First-principles data

crystal & case & functional & remark & result \\
\hline
amorphous InGaO_x (In/Ga = 1/5) & O atom (neighbours Ga at 1.88 Å (which has 4 O), Ga at 1.90 Å (4 O), Ga at 1.93 Å (4 O); 3.81 Å from the defect) at an O vacancy (charge +2; the missing O was bonded to 3 Ga; nearest metals Ga at 1.7 Å, Ga at 2.1 Å, Ga at 2.2 Å, Ga at 2.5 Å and Ga at 3.3 Å), 1 eV broadening, energy scale calibrated to ZnO's measured peak & r2SCAN with half a core hole & not checked against measurements; a learned potential made the glass & peak cross-section of the O K-edge absorption (1st of 3 peaks) 1.16 Mb; peak cross-section of the O K-edge absorption (2nd of 3 peaks) 1.29 Mb; peak cross-section of the O K-edge absorption (3rd of 3 peaks) 0.84 Mb \\
amorphous InGaO_x (In/Ga = 3/1) & O atom (neighbours In at 2.17 Å (which has 5 O), In at 2.19 Å (5 O), In at 2.26 Å (4 O), In at 2.32 Å (5 O); 2.41 Å from the defect) at an O vacancy (charge 0; the missing O was bonded to 3 In; nearest metals In at 1.6 Å, In at 1.8 Å, In at 2.3 Å, Ga at 3.6 Å and In at 3.8 Å), 1 eV broadening, energy scale calibrated to ZnO's measured peak & LAK with a full core hole on r2SCAN geometries & not checked against measurements; a learned potential made the glass & peak cross-section of the O K-edge absorption (1st of 5 peaks) 1.17 Mb; peak cross-section of the O K-edge absorption (2nd of 5 peaks) 0.73 Mb; peak cross-section of the O K-edge absorption (3rd of 5 peaks) 0.59 Mb; peak cross-section of the O K-edge absorption (4th of 5 peaks) 0.38 Mb; peak cross-section of the O K-edge absorption (5th of 5 peaks) 0.38 Mb \\
amorphous mixed oxide of indium, gallium and zinc in the atomic proportions 3:2:1 & O atom (neighbours Ga at 1.90 Å (which has 5 O), Zn at 1.97 Å (4 O), In at 2.19 Å (6 O), In at 2.23 Å (6 O)), defect-free, quenched sample 8, 1 eV broadening, energy scale calibrated to ZnO's measured peak & LAK with a full core hole on r2SCAN geometries & not checked against measurements; a learned potential made the glass & peak cross-section of the O K-edge absorption (1st of 3 peaks) 1.42 Mb; peak cross-section of the O K-edge absorption (2nd of 3 peaks) 0.79 Mb; peak cross-section of the O K-edge absorption (3rd of 3 peaks) 0.63 Mb \\
amorphous InZnO_x (In/Zn = 5/1) & O atom (neighbours In at 2.18 Å (which has 6 O), In at 2.23 Å (5 O), In at 2.28 Å (6 O), In at 2.29 Å (6 O)), defect-free, quenched sample 5, 1 eV broadening, energy scale calibrated to ZnO's measured peak & r2SCAN with a full core hole & not checked against measurements; a learned potential made the glass & peak cross-section of the O K-edge absorption (1st of 3 peaks) 1.09 Mb; peak cross-section of the O K-edge absorption (2nd of 3 peaks) 0.72 Mb; peak cross-section of the O K-edge absorption (3rd of 3 peaks) 0.38 Mb \\
amorphous Ga-Zn oxide (Ga:Zn = 5:1) & O atom (neighbours Ga at 1.85 Å (which has 5 O), Ga at 1.86 Å (5 O), Zn at 1.99 Å (4 O)), defect-free, quenched sample 1, 1 eV broadening, energy scale calibrated to ZnO's measured peak & LAK with a full core hole on r2SCAN geometries & not checked against measurements; a learned potential made the glass & peak cross-section of the O K-edge absorption (1st of 4 peaks) 0.90 Mb; peak cross-section of the O K-edge absorption (2nd of 4 peaks) 0.85 Mb; peak cross-section of the O K-edge absorption (3rd of 4 peaks) 0.87 Mb; peak cross-section of the O K-edge absorption (4th of 4 peaks) 0.45 Mb \\
amorphous mixed oxide of indium, gallium and zinc in the atomic proportions 2:3:1 & O atom (neighbours Ga at 1.84 Å (which has 5 O), Ga at 1.85 Å (4 O), In at 2.07 Å (6 O)), defect-free, quenched sample 6, 1 eV broadening, energy scale calibrated to ZnO's measured peak & r2SCAN with a full core hole & not checked against measurements; a learned potential made the glass & peak cross-section of the O K-edge absorption (1st of 4 peaks) 0.86 Mb; peak cross-section of the O K-edge absorption (2nd of 4 peaks) 0.84 Mb; peak cross-section of the O K-edge absorption (3rd of 4 peaks) 0.99 Mb; peak cross-section of the O K-edge absorption (4th of 4 peaks) 0.65 Mb \\
amorphous mixed oxide of indium, gallium and zinc in the atomic proportions 1:3:6 & O atom (neighbours Ga at 1.83 Å (which has 4 O), Zn at 1.92 Å (4 O), Zn at 1.93 Å (4 O)), defect-free, quenched sample 8, 1 eV broadening, energy scale calibrated to ZnO's measured peak & LAK with a full core hole on r2SCAN geometries & not checked against measurements; a learned potential made the glass & peak cross-section of the O K-edge absorption (1st of 3 peaks) 1.12 Mb; peak cross-section of the O K-edge absorption (2nd of 3 peaks) 0.89 Mb; peak cross-section of the O K-edge absorption (3rd of 3 peaks) 0.40 Mb \\
amorphous mixed oxide of indium, gallium and zinc in the atomic proportions 4:1:1 & O atom (neighbours In at 2.09 Å (which has 4 O), In at 2.14 Å (5 O), In at 2.19 Å (5 O), In at 2.29 Å (6 O); 2.28 Å from the defect) at an O vacancy (charge +2; the missing O was bonded to 4 In; nearest metals In at 2.2 Å, In at 2.4 Å, In at 2.5 Å, In at 2.7 Å and In at 3.6 Å), 1 eV broadening, energy scale calibrated to ZnO's measured peak & r2SCAN with half a core hole & not checked against measurements; a learned potential made the glass & peak cross-section of the O K-edge absorption (1st of 2 peaks) 1.32 Mb; peak cross-section of the O K-edge absorption (2nd of 2 peaks) 0.74 Mb \\
a-InGaZnO$_{4}$ (cooling rate 3 K/ps) & O atom (of a hydroxyl; neighbours Zn at 2.01 Å (which has 4 O), In at 2.28 Å (6 O), In at 2.30 Å (5 O); H at 0.987 Å; 0.99 Å from the defect) at interstitial H (charge +1; as a hydroxyl; nearest metals Zn at 2.4 Å, In at 2.6 Å, In at 2.7 Å, Zn at 2.9 Å and Zn at 3.0 Å), 1 eV broadening, energy scale calibrated to ZnO's measured peak & r2SCAN with half a core hole & not checked against measurements; a learned potential made the glass & peak cross-section of the O K-edge absorption (1st of 3 peaks) 0.83 Mb; peak cross-section of the O K-edge absorption (2nd of 3 peaks) 1.51 Mb; peak cross-section of the O K-edge absorption (3rd of 3 peaks) 0.48 Mb \\
amorphous mixed oxide of indium, gallium and zinc in the atomic proportions 2:1:2 & O atom (neighbours Ga at 1.90 Å (which has 4 O), Zn at 2.02 Å (4 O), In at 2.13 Å (5 O), In at 2.32 Å (5 O); 1.67 Å from the defect) at an O vacancy (charge +2; the missing O was bonded to 2 In, 1 Ga and 1 Zn; nearest metals Ga at 1.6 Å, Zn at 2.1 Å, In at 2.6 Å, In at 2.8 Å and Zn at 3.4 Å), 1 eV broadening, energy scale calibrated to ZnO's measured peak & LAK with a full core hole on r2SCAN geometries & not checked against measurements; a learned potential made the glass & peak cross-section of the O K-edge absorption (1st of 4 peaks) 1.13 Mb; peak cross-section of the O K-edge absorption (2nd of 4 peaks) 0.64 Mb; peak cross-section of the O K-edge absorption (3rd of 4 peaks) 0.46 Mb; peak cross-section of the O K-edge absorption (4th of 4 peaks) 0.48 Mb \\
amorphous InGaO_x (In/Ga = 1/2) & mean spectrum of 8 random O atoms, defect-free, quenched sample 2, 1 eV broadening, energy scale calibrated to ZnO's measured peak & r2SCAN with a full core hole & not checked against measurements; a learned potential made the glass & peak cross-section of the O K-edge absorption (the only peak) 0.92 Mb \\
amorphous GaZnO_x (Ga/Zn = 2/1) & O atom (neighbours Ga at 1.86 Å (which has 4 O), Ga at 1.87 Å (4 O), Ga at 1.90 Å (5 O)), defect-free, quenched sample 6, 1 eV broadening, energy scale calibrated to ZnO's measured peak & r2SCAN with half a core hole & not checked against measurements; a learned potential made the glass & peak cross-section of the O K-edge absorption (1st of 3 peaks) 1.14 Mb; peak cross-section of the O K-edge absorption (2nd of 3 peaks) 1.11 Mb; peak cross-section of the O K-edge absorption (3rd of 3 peaks) 1.03 Mb \\
amorphous In-Zn oxide (In:Zn = 1:1) & O atom (neighbours In at 2.04 Å (which has 5 O), In at 2.12 Å (5 O), In at 2.27 Å (6 O); 3.03 Å from the defect) at an O vacancy (charge +2; the missing O was bonded to 4 In; nearest metals In at 2.6 Å, In at 2.7 Å, In at 2.7 Å, In at 2.8 Å and Zn at 3.4 Å), 1 eV broadening, energy scale calibrated to ZnO's measured peak & r2SCAN with half a core hole & not checked against measurements; a learned potential made the glass; includes a lasting rearrangement of the glass & peak cross-section of the O K-edge absorption (1st of 3 peaks) 1.08 Mb; peak cross-section of the O K-edge absorption (2nd of 3 peaks) 0.75 Mb; peak cross-section of the O K-edge absorption (3rd of 3 peaks) 0.79 Mb \\